Simulation summary

At the r2SCAN+rVV10 level, the etch step Cl(g) → Cl (on its neighbour Si), with none of the surface's bonds parted (the first reaction of Cl• near the Si-Si back bond of (*Ge)(*GeCl)(*Si)SiCl) on Si0.5Ge0.5(100)-(2×1), with one Cl on each dimer atom (1.22 nm² cell) (remark: this method missed its lab check on barriers; another bond may react more easily; its electronic state is in doubt; one random arrangement of the alloy; semilocal DFT tends to lower or remove radicals' barriers; the etchant has already bound at the start; the saddle covers only part of the step; the saddle may be that of another motion) shows a reverse barrier of 0.04 eV.